First-principles data

When AlCuMg₂S₄ (I4̄2m) is calculated with DFT (PBEsol), the effective mass of electrons is 0.22 mₑ. When CdMg₂As₂O₈ (P1̄) is calculated with DFT (r2SCAN), the effective mass of electrons is 0.40 mₑ. When PdRb₂H₆ (Fm3̄m) is calculated with DFT (PBEsol), the effective mass of electrons is 0.71 mₑ. When GeTeF6 (R-3) (at 10 GPa) is calculated with mTASK, the effective mass of electrons is 0.87 mₑ. When C₂H₈CaN₂O₄Te₂ (P2₁/c) (under 8 GPa pressure) is calculated with HLE16 (remark: doubtful), the effective mass of electrons is 3.01 mₑ. We ran r²SCAN+rVV10 on MnPdPtO6 (P-31m) (remark: not the ground state) and found that its effective mass of electrons is 1.10 mₑ. We ran DFT (r2SCAN) on Al₂In₄P₅As (P3m1) (under biaxial strain of +1.6% in the (0001) plane) and found that its effective mass of electrons is 0.11 mₑ. When NOIF₄ (I4cm) (under 1 GPa pressure) is calculated with HSE06+D3, the effective mass of electrons is 2.74 mₑ. When LiTaIrAl (F-43m) is calculated with hybrid DFT (HSE06), the effective mass of electrons is 0.34 mₑ. We ran GLLB-SC on Sr₄SeTe₃ (Cmmm) (remark: doubtful) and found that its effective mass of electrons is 0.38 mₑ. When alpha-quartz SiO₂ is calculated with MVS (remark: doubtful: the differences between the cells may be largely numerical noise or rounding), the effective mass of electrons is 0.52 mₑ. Experimentally, SiO2 (amorphous) has an electron mass of 0.5 m_e (film, tunnelling effective mass, thermally grown thin oxide, Fowler-Nordheim tunnelling). We ran HSE06+D3 on SbGaS₃ (R3m) and found that its effective mass of electrons is 0.40 mₑ. We ran rev-vdW-DF2 on Mo₂WSe₄Te₂ (P3m1) (+3.6% axial strain in the [112̄0] direction) and found that its effective mass of electrons is 0.70 mₑ. We ran DFT (r2SCAN) on Cd₂MgSe₃ (P3m1) (constrained to the MgCd₂S₃ lattice) and found that its effective mass of electrons is 0.15 mₑ. We ran rVV10 on C₃H₃BrN₂S₃ (P2₁/m) (under biaxial strain of -1% in the (001) plane) (remark: doubtful) and found that its effective mass of electrons is 3.66 mₑ. We ran SCAN on Al₂GaB₂As₅ (R3m) and found that its effective mass of electrons is 0.13 mₑ. We ran mBEEF on bromoform (CHBr₃) (P6₃) (under 2 GPa pressure) and found that its effective mass of electrons is 2.66 mₑ. We ran DFT (LDA) on MgLa2HfO6 (R-3) and found that its effective mass of electrons is 2.02 mₑ. We ran r²SCAN+rVV10 on Ruddlesden–Popper Ta₂SrK₂O₇ and found that its effective mass of electrons is 0.45 mₑ. We ran DFT (r2SCAN) on HgCu₂SiSeS₂Te (Cm) (+3% axial strain in the [001] direction) and found that its effective mass of electrons is 0.14 mₑ. We ran DFT (PBEsol) on Na₃Rb₂Br₅ (C2/m) (+1% axial strain in the [001] direction) and found that its effective mass of electrons is 0.34 mₑ. We ran HSE06+D3 on C18H12N4 (P-1) (at 1 GPa) and found that its effective mass of electrons is 1.21 mₑ. When Kr (P6₃/mmc) (under 1.5 GPa pressure) is calculated with r²SCAN+D3(BJ), the effective mass of electrons is 0.41 mₑ. In experiments on Kr (solid, Fm-3m) at ambient pressure, the electron mass is 0.5 m_e (from Wannier series of methyl iodide impurity, impurity absorption spectra). When CaPbTe2 (P4/mmm) (on the lattice of CaSnTe2) is calculated with GLLB-SC, the effective mass of electrons is 0.15 mₑ.